Calculated properties

PBEsol ΔSCF on r2SCAN+rVV10 geometries gives an O atom (in C12H27HfO3; bonded to C and Hf; accepting an H bond from O; O-C 1.41 Å, O-Hf 2.01 Å) of the adsorbed product of the step O-H* + Hf(OtBu)4 → O-Hf(OtBu)3* + tBuOH on hydroxylated α-Al2O3 (0001) facet with bridge-bonded OH at a surface concentration of 15.3/nm² (coverage 0.73 per nm²) (remark: its lab check passed, but had no case like this; the product may have lower forms) an O 1s core-level binding energy (CLBE, from the surface's pre-adsorption vacuum level, aligned to one measured peak) of 534.51 eV and an O 1s binding energy shift relative to the substrate peak of 0.17 eV.